DFT results

| formula | system | method | remark | result |
|---|---|---|---|---|
| a rearranged form of α-cristobalite SiO2(101) with NH2, after replacing 3.7 NH2 per nm² by Cl | 1.63 nm² cell | rev-vdW-DF2//r2SCAN+rVV10 | the surface is metastable, as it has a lower form | vacuum level offset between the modified and unmodified surfaces (modified minus unmodified), referenced to the bulk-like region of the slab 1.67 eV |
| amorphous In-Ga-O with In:Ga = 1:2 | Ga atom (bonded to 4 O at 1.83 to 1.96 Å) (the higher in coupling of 2 such), defect-free, quenched sample 2 | DFT (r2SCAN) | such values missed their lab check; a learned potential made the glass | ⁷¹Ga C_Q 29.5 MHz; η (EFG) 0.75 |
| a shorted capacitor of wurtzite Al0.67Sc0.33N (0001) between Si-ended NiSi2(111) electrodes | 8 cation planes thick, ordered alloy with zigzag chains of the rarer cation, fluorite-type NiSi2 strained to fit the film, abrupt single-domain model, polarized from bottom to top, with one N moved from the film's outermost layer into the electrode at the top interface, one per 83 Å², neutral cell | LDA on r2SCAN+rVV10 geometries | not checked against measurements; includes the electrode's rearranging | film-to-electrode N transfer energy ΔE 4.13 eV |
| Mo((CH₃)₃CN)* on Si-terminated Mo₃Si(110) | - | rev-vdW-DF2 | - | minimum adsorbate–surface Mo–Si distance 2.48 Å; shortest Mo(adsorbate)–Mo(surface) bond length 2.53 Å; minimum adsorbate–surface N–Si distance 1.79 Å; minimum adsorbate–surface N–Mo distance 2.37 Å; longest C-C bond length in the adsorbate 1.54 Å; internal Mo-C bond length of the adsorbate 2.62 Å |